- amorphous In-Ga-Zn oxide (In:Ga:Zn = 1:4:1), O atom (bonded to 2 Ga and 1 Zn at 1.87 to 2.00 Å), defect-free, quenched sample 4: LAK on r2SCAN geometries (remark: such values missed their lab check; a learned potential made the glass) quadrupole coupling C_Q of ¹⁷O 4.90 MHz
- gallium zinc oxide (amorphous, 2 Ga per 1 Zn), O atom (bonded to 1 Ga and 2 Zn at 1.84 to 1.96 Å), quenched sample no. 5, free of defects: r2SCAN with semicore states (remark: such values missed their lab check; a learned potential made the glass) quadrupole coupling C_Q of ¹⁷O 3.62 MHz
- amorphous oxide with a metal composition of In:Ga:Zn = 1:1:2, O atom (bonded to 1 In and 2 Zn; 3.54 Å from the defect) at interstitial H (charge -1; as a hydroxyl; nearest metals Ga at 2.3 Å, Zn at 2.5 Å, Ga at 2.5 Å, Ga at 2.8 Å and Zn at 3.0 Å): LAK on r2SCAN geometries (remark: such values missed their lab check; a learned potential made the glass; metals trap two of the electrons, and in HSE06 such forms are almost never as stable as charge +1; includes a lasting rearrangement of the glass) quadrupole coupling C_Q of ¹⁷O 3.76 MHz
- gallium zinc oxide (amorphous, 1 Ga per 1 Zn), O atom (bonded to 1 Ga and 2 Zn; 3.11 Å from the defect) at an O vacancy holding one H (charge +1; as H on metal; the missing O was bonded to 1 Ga and 2 Zn; nearest metals Ga at 1.7 Å, Zn at 2.0 Å, Zn at 2.2 Å, Zn at 2.9 Å and Zn at 3.8 Å): r2SCAN (remark: such values missed their lab check; a learned potential made the glass) quadrupole coupling C_Q of ¹⁷O 3.61 MHz, field-gradient asymmetry η 0.50
- In2O3 with an amorphous structure, O atom (neighbours In at 2.01 Å (which has 5 O), In at 2.08 Å (5 O), In at 2.09 Å (5 O); 2.44 Å from the defect) at an O vacancy (charge +2; the missing O was bonded to 3 In; nearest metals In at 2.1 Å, In at 2.2 Å, In at 2.4 Å, In at 2.8 Å and In at 3.3 Å): LAK on r2SCAN geometries (remark: such values missed their lab check; a learned potential made the glass) quadrupole coupling C_Q of ¹⁷O 6.02 MHz, field-gradient asymmetry η 0.35
- indium zinc oxide (amorphous, 1 In per 1 Zn), O atom (bonded to 1 In and 3 Zn at 1.92 to 2.14 Å), quenched sample no. 7, free of defects: r2SCAN with semicore states (remark: such values missed their lab check; a learned potential made the glass) quadrupole coupling C_Q of ¹⁷O 2.26 MHz
- amorphous oxide with a metal composition of In:Ga:Zn = 2:3:1, O atom (bonded to 2 Ga; 2.88 Å from the defect) at an O vacancy holding one H (charge +1; as H on metal; the missing O was bonded to 2 In, 1 Ga and 1 Zn; nearest metals Ga at 2.1 Å, In at 2.2 Å, Zn at 2.3 Å, In at 2.9 Å and Ga at 3.5 Å): HSE06 on r2SCAN geometries (remark: such values missed their lab check; a learned potential made the glass) quadrupole coupling C_Q of ¹⁷O -5.13 MHz
- a-InGaZnO4 model prepared by cooling at 3 K/ps, O atom (bonded to 2 In and 1 Ga; 3.10 Å from the defect) at an O vacancy holding one H (charge -1; as H on metal; the missing O was bonded to 2 In and 2 Zn; nearest metals In at 1.7 Å, Zn at 1.9 Å, In at 2.1 Å, Zn at 2.4 Å and Ga at 3.4 Å): LAK on r2SCAN geometries (remark: such values missed their lab check; a learned potential made the glass; it may ionize in a larger cell; metals trap two of the electrons, and in HSE06 such forms are almost never as stable as charge +1) quadrupole coupling C_Q of ¹⁷O 4.71 MHz
- indium zinc oxide (amorphous, 1 In per 2 Zn), O atom (bonded to 2 In and 2 Zn; 2.94 Å from the defect) at an O vacancy (charge 0; the missing O was bonded to 2 In and 2 Zn; nearest metals Zn at 1.5 Å, Zn at 1.6 Å, In at 2.3 Å, In at 2.6 Å and Zn at 2.9 Å): r2SCAN (remark: such values missed their lab check; a learned potential made the glass; the sign means little, as η is near 1) quadrupole coupling C_Q of ¹⁷O -3.17 MHz, field-gradient asymmetry η 0.90
- gallium zinc oxide (amorphous, 5 Ga per 1 Zn), O atom (bonded to 3 Ga and 1 Zn; 3.98 Å from the defect) at an O vacancy holding two H (charge 0; as two H on metals; the missing O was bonded to 3 Ga; nearest metals Ga at 1.7 Å, Ga at 1.9 Å, Ga at 2.3 Å, Ga at 3.3 Å and Ga at 3.4 Å): r2SCAN (remark: such values missed their lab check; a learned potential made the glass) quadrupole coupling C_Q of ¹⁷O -3.24 MHz, field-gradient asymmetry η 0.65
- indium zinc oxide (amorphous, 1 In per 3 Zn), O atom (bonded to 2 In and 2 Zn; 3.09 Å from the defect) at an O vacancy holding one H (charge -1; as H on metal; the missing O was bonded to 1 In and 3 Zn; nearest metals In at 1.5 Å, Zn at 1.8 Å, Zn at 1.9 Å, Zn at 2.2 Å and In at 3.3 Å): LAK on r2SCAN geometries (remark: such values missed their lab check; a learned potential made the glass; it may ionize in a larger cell; metals trap two of the electrons, and in HSE06 such forms are almost never as stable as charge +1) quadrupole coupling C_Q of ¹⁷O 2.58 MHz
- amorphous oxide with a metal composition of In:Ga:Zn = 2:1:3, O atom (bonded to 3 In and 1 Zn; 2.94 Å from the defect) at interstitial H (charge -1; as H on metal; nearest metals Zn at 1.7 Å, Zn at 1.7 Å, Zn at 2.6 Å, Zn at 2.7 Å and Zn at 3.0 Å): LAK on r2SCAN geometries (remark: such values missed their lab check; a learned potential made the glass; usually not the lowest form at this charge; includes a lasting rearrangement of the glass) quadrupole coupling C_Q of ¹⁷O -1.55 MHz
- indium gallium oxide (amorphous, 2 In per 1 Ga), O atom (bonded to 4 In; to 3 In without the defect; 3.80 Å from the defect) at an O vacancy with one H 2.6 Å away (charge -1; as H on metal; the missing O was bonded to 3 In and 1 Ga; the metals nearest to the vacant site are In at 1.7 Å, Ga at 2.2 Å, In at 2.2 Å, Ga at 2.5 Å and Ga at 3.5 Å): HSE06 on r2SCAN geometries (remark: such values missed their lab check; a learned potential made the glass; metals trap two of the electrons, and in HSE06 such forms are almost never as stable as charge +1) quadrupole coupling C_Q of ¹⁷O 3.29 MHz
- indium gallium oxide (amorphous, 1 In per 2 Ga), O atom (bonded to 4 Ga; 3.44 Å from the defect) at interstitial H (charge +1; as a hydroxyl; nearest metals Ga at 2.4 Å, Ga at 2.5 Å, In at 3.0 Å, Ga at 3.2 Å and Ga at 3.3 Å): HSE06 on r2SCAN geometries (remark: such values missed their lab check; a learned potential made the glass; includes a lasting rearrangement of the glass) quadrupole coupling C_Q of ¹⁷O 3.20 MHz
- indium zinc oxide (amorphous, 1 In per 5 Zn), O atom (bonded to 2 In and 2 Zn; 3.94 Å from the defect) at interstitial H (charge +1; as a hydroxyl; nearest metals Zn at 2.3 Å, Zn at 2.4 Å, In at 2.5 Å, In at 2.7 Å and Zn at 2.9 Å): r2SCAN (remark: such values missed their lab check; a learned potential made the glass) quadrupole coupling C_Q of ¹⁷O 2.34 MHz, field-gradient asymmetry η 0.14
- indium zinc oxide (amorphous, 2 In per 1 Zn), O atom (bonded to 4 In; 3.81 Å from the defect) at interstitial H (charge +1; as a hydroxyl; nearest metals Zn at 2.4 Å, Zn at 2.6 Å, In at 2.7 Å, In at 2.9 Å and In at 2.9 Å): LAK on r2SCAN geometries (remark: such values missed their lab check; a learned potential made the glass) quadrupole coupling C_Q of ¹⁷O 2.55 MHz
- amorphous oxide with a metal composition of In:Ga:Zn = 5:1:6, O atom (bonded to 1 In, 1 Ga and 1 Zn at 1.84 to 2.15 Å), quenched sample no. 6, free of defects: LAK on r2SCAN geometries (remark: such values missed their lab check; a learned potential made the glass) quadrupole coupling C_Q of ¹⁷O 2.84 MHz
- gallium zinc oxide (amorphous, 1 Ga per 2 Zn), O atom (neighbours Ga at 1.85 Å (which has 4 O), Ga at 1.91 Å (3 O), Zn at 1.94 Å (4 O); 3.21 Å from the defect) at an O vacancy (charge 0; the missing O was bonded to 3 Ga; nearest metals Ga at 1.4 Å, Ga at 1.7 Å, Ga at 2.4 Å, Zn at 3.4 Å and Zn at 3.7 Å): LAK on r2SCAN geometries (remark: such values missed their lab check; a learned potential made the glass; includes a lasting rearrangement of the glass) quadrupole coupling C_Q of ¹⁷O 5.31 MHz, field-gradient asymmetry η 0.62
- amorphous In-Ga-Zn oxide (In:Ga:Zn = 3:2:1), O atom (bonded to 3 In and 1 Zn; 3.44 Å from the defect) at an O vacancy with one H 2.8 Å away (charge -1; as H on metal; the missing O was bonded to 4 In; the metals nearest to the vacant site are In at 1.7 Å, In at 2.0 Å, In at 2.2 Å, In at 2.4 Å and Ga at 3.4 Å): LAK on r2SCAN geometries (remark: such values missed their lab check; a learned potential made the glass; it may ionize in a larger cell; metals trap two of the electrons, and in HSE06 such forms are almost never as stable as charge +1) quadrupole coupling C_Q of ¹⁷O 2.26 MHz
- indium gallium oxide (amorphous, 1 In per 5 Ga), O atom (of a hydroxyl; neighbours Ga at 1.89 Å (which has 4 O), Ga at 1.90 Å (4 O); H at 1.018 Å; 1.02 Å from the defect) at interstitial H (charge +1; as a hydroxyl; nearest metals Ga at 2.3 Å, Ga at 2.5 Å, Ga at 2.6 Å, Ga at 3.0 Å and Ga at 3.2 Å): HSE06 on r2SCAN geometries (remark: such values missed their lab check; a learned potential made the glass) quadrupole coupling C_Q of ¹⁷O 6.64 MHz, field-gradient asymmetry η 0.29
- amorphous oxide with a metal composition of In:Ga:Zn = 1:3:2, O atom (bonded to 1 In and 3 Zn; 3.96 Å from the defect) at interstitial H (charge +1; as a hydroxyl; nearest metals Ga at 2.4 Å, In at 2.5 Å, In at 2.5 Å, Zn at 2.7 Å and Ga at 2.9 Å): HSE06 on r2SCAN geometries (remark: such values missed their lab check; a learned potential made the glass) quadrupole coupling C_Q of ¹⁷O -2.49 MHz
- Ga2O3 with an amorphous structure, O atom (bonded to 3 Ga; 3.75 Å from the defect) at interstitial H (charge -1; as H on metal; nearest metals Ga at 1.6 Å, Ga at 2.3 Å, Ga at 3.0 Å, Ga at 3.1 Å and Ga at 3.2 Å): r2SCAN (remark: such values missed their lab check; a learned potential made the glass; usually not the lowest form at this charge) quadrupole coupling C_Q of ¹⁷O 5.11 MHz, field-gradient asymmetry η 0.31
- indium zinc oxide (amorphous, 5 In per 1 Zn), O atom (bonded to 4 In at 2.10 to 2.29 Å), quenched sample no. 3, free of defects: LAK on r2SCAN geometries (remark: such values missed their lab check; a learned potential made the glass) quadrupole coupling C_Q of ¹⁷O 2.44 MHz
- amorphous oxide with a metal composition of In:Ga:Zn = 1:2:1, O atom (bonded to 1 In, 1 Ga and 1 Zn at 1.84 to 2.08 Å), quenched sample no. 7, free of defects: r2SCAN with semicore states (remark: such values missed their lab check; a learned potential made the glass) quadrupole coupling C_Q of ¹⁷O 3.85 MHz
- amorphous In-Ga-Zn oxide (In:Ga:Zn = 2:1:2), O atom (bonded to 3 In; 3.69 Å from the defect) at interstitial H (charge +1; as a hydroxyl; nearest metals In at 2.6 Å, Zn at 2.7 Å, In at 2.7 Å, Ga at 2.7 Å and In at 3.0 Å): LAK on r2SCAN geometries (remark: such values missed their lab check; a learned potential made the glass) quadrupole coupling C_Q of ¹⁷O 4.06 MHz
- amorphous In-Ga-Zn oxide (In:Ga:Zn = 10:1:1), O atom (bonded to 3 In and 1 Ga; 3.03 Å from the defect) at an O vacancy holding two H (charge +2; as one H on metal and a hydroxyl; the missing O was bonded to 2 Ga and 1 Zn; nearest metals Ga at 1.8 Å, Zn at 1.9 Å, Ga at 2.8 Å, Ga at 3.2 Å and In at 3.5 Å): LAK on r2SCAN geometries (remark: such values missed their lab check; a learned potential made the glass) quadrupole coupling C_Q of ¹⁷O 3.16 MHz
- amorphous In-Ga oxide (In:Ga = 1:1), O atom (bonded to 2 In and 1 Ga; 2.90 Å from the defect) at an O vacancy holding one H (charge +1; as H on metal; the missing O was bonded to 2 In and 2 Ga; nearest metals Ga at 2.1 Å, In at 2.2 Å, Ga at 2.4 Å, In at 2.9 Å and In at 3.4 Å): LAK on r2SCAN geometries (remark: such values missed their lab check; a learned potential made the glass; the structure isn't a minimum in HSE06) quadrupole coupling C_Q of ¹⁷O 5.40 MHz
- amorphous In-Ga-Zn oxide (In:Ga:Zn = 3:1:1), O atom (bonded to 3 In; 3.56 Å from the defect) at an O vacancy (charge +2; the missing O was bonded to 1 In and 2 Ga; nearest metals Ga at 2.1 Å, Ga at 2.2 Å, In at 2.8 Å, In at 3.4 Å and In at 3.5 Å): LAK on r2SCAN geometries (remark: such values missed their lab check; a learned potential made the glass) quadrupole coupling C_Q of ¹⁷O 3.82 MHz
- amorphous oxide with a metal composition of In:Ga:Zn = 4:1:1, O atom (bonded to 2 In, 1 Ga and 1 Zn at 1.97 to 2.26 Å), quenched sample no. 7, free of defects: LAK on r2SCAN geometries (remark: such values missed their lab check; a learned potential made the glass) quadrupole coupling C_Q of ¹⁷O 2.86 MHz
- amorphous oxide with a metal composition of In:Ga:Zn = 1:3:6, O atom (bonded to 1 Ga and 3 Zn at 1.84 to 2.35 Å), quenched sample no. 5, free of defects: r2SCAN with semicore states (remark: such values missed their lab check; a learned potential made the glass; the sign means little, as η is near 1) quadrupole coupling C_Q of ¹⁷O -2.65 MHz
- amorphous oxide with a metal composition of In:Ga:Zn = 1:1:4, O atom (bonded to 1 Ga and 3 Zn at 1.88 to 2.05 Å), quenched sample no. 6, free of defects: r2SCAN with semicore states (remark: such values missed their lab check; a learned potential made the glass) quadrupole coupling C_Q of ¹⁷O 2.72 MHz
- gallium zinc oxide (amorphous, 1 Ga per 5 Zn), O atom (bonded to 4 Zn; to 5 Zn without the defect; 2.60 Å from the defect) at an O vacancy holding one H (charge +1; as H on metal; the missing O was bonded to 1 Ga and 2 Zn; nearest metals Zn at 1.7 Å, Zn at 1.9 Å, Ga at 2.4 Å, Zn at 2.8 Å and Zn at 2.8 Å): r2SCAN (remark: such values missed their lab check; a learned potential made the glass) quadrupole coupling C_Q of ¹⁷O -2.15 MHz, field-gradient asymmetry η 0.35